Calculated properties

Formula & Symmetry & System & Theory & Remark & Result \\
\hline
C2 Hf1 N2 Ti3 & R$\bar{3}$m & neutral antisite Hf on the Ti sublattice (next to 3 C and 3 N), 32-atom cell, μ$_{i}$ = μ$_{i}$(pure element) & r2SCAN+D3(BJ) & - & defect formation enthalpy ΔH$_{f}$ 0.13 eV \\
Ca1 Sb1 & P6$_{3}$/mmc & - & DFT (r2SCAN) & - & lattice constant a 4.791 Å; c-axis length 6.565 Å; ρ 4.119 g cm⁻³; average distance from each atom to its closest neighbor 3.216 Å; smallest interatomic separation 3.216 Å \\
(110)-oriented Ag1 Ca1 F4 surface & I4$_{1}$/a & 8.1 Å thick film & hybrid DFT (HSE06) & doubtful: the cells may differ in a second way, such as a distortion that only some of them made, so their differences needn't come from the stated change & calculated direct gap E$_{g}$,dir 0.858 eV \\
Ag1 Mg1 Pd1 Pt1 & Pmmm & neutral antisite Pd on the Mg sublattice, supercell size: 32 atoms & DFT (r2SCAN) & - & mean radial shift ⟨Δr⟩ of the defect's first neighbours (negative if inward) -0.003 Å; maximum host-atom displacement Δr$_{max}$ 0.026 Å \\
Al2 O6 Sn1 Zn1 & R3 & neutral antisite Zn on the Al sublattice (site 2 of 2), supercell size: 40 atoms & mBEEF & - & total spin magnetic moment of the cell 1 μ_B; max. atomic spin moment m$_{s}$ 0.101 μ_B \\
Ag3 Al2 Zn3 & C2/m & - & DFT (r2SCAN) & - & formation enthalpy 0.01 eV per atom \\
NbMo2Se2Te4 & P3m1 & neutral Te vacancy (site 3 of 4), 36-atom cell & r2SCAN+SOC & doubtful: the cells may differ in a second way, such as a distortion that only some of them made, so their differences needn't come from the stated change & D(E) averaged from about 0.4 eV below to about 0.4 eV above E$_{F}$ 0.420 states/eV per atom \\
BeZnS2 & - & (010) film, about 12 Å thick ({10-10} on the underlying hexagonal axes), with Se for the outermost S & HSEsol & - & ionisation energy 6.25 eV \\
C1 Ca1 N1 Ni1 & P4/nmm & O-on-N substitution, site fraction 1/8 & DFT (LDA) & doubtful: it includes the strain energy of another functional's geometry & substitution energy E$_{sub}$ -1.92 eV \\
CuVO3 & Im-3 & - & DFT (r2SCAN) & - & formation enthalpy -1.87 eV per atom \\
WN2 & P6422 & - & DFT (r2SCAN) & - & formation enthalpy -0.30 eV per atom \\
(010)-oriented Ni1 Rh4 Zn1 surface & C2/m & 11.8 Å thick film & r2SCAN+rVV10 & - & surface energy per unit area 2.98 J m-2 \\
Al3 Cu2 & P$\bar{3}$m1 & Co-on-Cu substitution, site fraction 1/12 & DFT (r2SCAN) & - & lattice constant a 4.104 Å; c-axis length 4.936 Å; mean dopant-site bond length (CN = 11) 2.546 Å; lattice volume change on a per-atom basis -0.903 % \\
NbMoGe4 & C2/m & Re substituting for Mo, 1 in 6 & DFT (r2SCAN) & - & substitution energy E$_{sub}$ 0.55 eV \\
Al8 La1 Sc3 & Cm & - & DFT (r2SCAN) & - & D(E) averaged from about 0.4 eV below to about 0.4 eV above E$_{F}$ 0.536 states/eV per atom \\
Pt3 Ti1 & - & (100)-oriented slab, ca. 8 Å thick, outermost platinum exchanged for palladium & DFT-PBEsol & - & electron work function 4.59 eV \\